According to HSE06 hybrid DFT, a Se<sub>O</sub> center (site 4 of 4) in triclinic FeNaSO<sub>4</sub>F [#2] (substitution level 1/16) (remark: doubtful: it includes the strain energy of another functional's geometry) has a substitution energy of 3.6 eV.
According to DFT-LDA, Mn substituting for Al in AlB2 [P6/mmm] (1 in 24) (remark: doubtful: it includes the strain energy of another functional's geometry) has a substitution energy of -0.4 eV.
According to r2SCAN meta-GGA, an In<sub>Ga</sub> center (site 4 of 7) in rhombohedral AlGa<sub>7</sub>P<sub>2</sub>As<sub>6</sub> [#160] (substitution level 1/21) has a substitution energy of 0.2 eV.
According to r2SCAN meta-GGA, an I<sub>Se</sub> center in tetragonal GaAuSe<sub>2</sub> [#84] (substitution level 1/16) has a substitution energy of 1.6 eV.
According to rVV10, a Cl<sub>S</sub> center in trigonal W<sub>2</sub>Nb<sub>2</sub>STe<sub>7</sub> [#156] (substitution level 1/4) has a substitution energy of 0.7 eV.
At the HSE06 hybrid DFT level, an Au<sub>Co</sub> center in tetragonal HfCoFeSi<sub>2</sub> [#119] (substitution level 1/5) (remark: doubtful: it includes the strain energy of another functional's geometry) shows a substitution energy of 1.3 eV.
According to HSE06 hybrid DFT, a Si<sub>Bi</sub> center in rhombohedral BiLi<sub>2</sub>RbCl<sub>6</sub> [#148] (substitution level 1/4) has a substitution energy of 1.5 eV.
At the MS-B86bl level, an Al<sub>Sn</sub> center (next to 6 Nb and 6 Sn) in trigonal Nb<sub>3</sub>TiC<sub>2</sub>Sn<sub>2</sub> [#156] (substitution level 1/8) (remark: doubtful: it includes the strain energy of another functional's geometry) shows a substitution energy of -0.3 eV.
According to r2SCAN meta-GGA, a Zr<sub>Bi</sub> center (site 1 of 2) in monoclinic Bi<sub>2</sub>Sr<sub>2</sub>O<sub>5</sub> [#11] (substitution level 1/8) has a substitution energy of -4.4 eV.
According to MACE-MPA-0 (machine-learned potential), Al substituting for Si in Hf2IrSi2 [C2/m] (1 in 12) has a substitution energy of 0.7 eV.
At the r2SCAN meta-GGA level, a Bi<sub>Se</sub> center (site 2 of 4) in monoclinic Mo<sub>4</sub>TaS<sub>6</sub>Se<sub>4</sub> [#8] (substitution level 1/8) (remark: doubtful: it includes the strain energy of another functional's geometry) shows a substitution energy of 2.1 eV.
At the DFT (PBEsol) level, a Pd<sub>Co</sub> center in cubic CoTi [#221] (substitution level 1/16) shows a substitution energy of 0.2 eV.
At the optB86b-vdW level, a Pb<sub>Sb</sub> center (site 1 of 2) in tetragonal Ni<sub>4</sub>TiZr<sub>2</sub>Sb<sub>4</sub> [#121] (substitution level 1/12) (remark: doubtful: it includes the strain energy of another functional's geometry) shows a substitution energy of 1.5 eV.
According to MACE-MPA-0 (machine-learned potential), Na substituting for Nb (site 2 of 2) in NbSe2 [P63/mmc] (1 in 12) (remark: doubtful: it includes the strain energy of another functional's geometry) has a substitution energy of 2.1 eV.
According to r2SCAN+SOC, a Mo<sub>Nb</sub> center in L10 IrNb (substitution level 1/16) has a substitution energy of 0.3 eV.
According to DFT-LDA, a Ge<sub>Ga</sub> center (site 1 of 2) in monoclinic Ga<sub>2</sub>In<sub>5</sub>As<sub>7</sub> [#8] (substitution level 1/6) (remark: doubtful: it includes the strain energy of another functional's geometry) has a substitution energy of 0.9 eV.
At the r2SCAN+D3(BJ)-ATM level, an As<sub>N</sub> center (5-fold site) in tetragonal Rb<sub>2</sub>N<sub>3</sub>I [#127] (substitution level 1/12) shows a substitution energy of 1.3 eV.
According to HSE06 hybrid DFT, a Cd<sub>Tl</sub> center (site 1 of 4) in monoclinic Tl<sub>4</sub>SiS<sub>4</sub> [#9] (substitution level 1/16) has a substitution energy of 0.9 eV.
According to r2SCAN+SOC, a Pb<sub>In</sub> center (11-fold site) in tetragonal In<sub>5</sub>PtZr [#123] (substitution level 1/20) has a substitution energy of 1.0 eV.
According to HSE06 hybrid DFT, Ni substituting for Co in CoAuSn6 [R-3] (1 in 4) has a substitution energy of -1.2 eV.
At the r2SCAN meta-GGA level, a Sb<sub>Pt</sub> center in fluorite-type In<sub>2</sub>Pt (substitution level 1/8) shows a substitution energy of 1.5 eV.
According to r2SCAN+D3(BJ), Te substituting for Se (site 1 of 3) in SnGeSSe3 [P-1] (1 in 12) has a substitution energy of 0.5 eV.
According to MACE-MPA-0 (machine-learned potential), a Br<sub>Si</sub> center in elemental silicon (Si) (substitution level 1/54) has a substitution energy of 2.2 eV.
At the HSE06 hybrid DFT level, a Cd<sub>Zn</sub> center (site 1 of 3) in monoclinic Zn<sub>3</sub>Hg<sub>2</sub>Se<sub>5</sub> [#8] (substitution level 1/9) (remark: doubtful: it includes the strain energy of another functional's geometry) shows a substitution energy of 0.2 eV.
At the r2SCAN meta-GGA level, a Hg<sub>In</sub> center (site 7 of 8) in monoclinic In<sub>8</sub>P<sub>4</sub>As<sub>3</sub>Sb [#8] (substitution level 1/16) shows a substitution energy of 1.3 eV.
At the r2SCAN meta-GGA level, a Ca<sub>Mg</sub> center (11-fold site) in rhombohedral CuAg<sub>2</sub>Mg<sub>4</sub> [#166] (substitution level 1/16) shows a substitution energy of 0.1 eV.
According to BEEF-vdW, a Sn<sub>Ga</sub> center (site 3 of 3) in orthorhombic Ga<sub>3</sub>ZnY<sub>4</sub> [#25] (substitution level 1/12) (remark: doubtful: it includes the strain energy of another functional's geometry) has a substitution energy of -0.1 eV.
At the r2SCAN meta-GGA level, a S<sub>P</sub> center (site 1 of 2) in trigonal In<sub>2</sub>NP [#156] (substitution level 1/8) shows a substitution energy of -1.0 eV.
At the r2SCAN meta-GGA level, a Se<sub>In</sub> center in trigonal indium monoantimonide (InSb) [#156] (substitution level 1/18) (remark: doubtful) shows a substitution energy of 2.1 eV.
According to DFT-LDA, a Zr<sub>Hf</sub> center (next to 10 Hf and 2 Si) in tetragonal Hf<sub>8</sub>Si [#139] (substitution level 1/24) (remark: doubtful: it includes the strain energy of another functional's geometry) has a substitution energy of 0.0 eV.
According to r2SCAN+D3(BJ), Si substituting for As in Ba2CdAsBi [Cmc21] (1 in 6) has a substitution energy of 2.4 eV.
According to vdW-DF2, an Al<sub>Cd</sub> center in tetragonal Cs<sub>2</sub>Cd<sub>2</sub>AsBi [#99] (substitution level 1/8) (remark: doubtful: it includes the strain energy of another functional's geometry) has a substitution energy of -0.1 eV.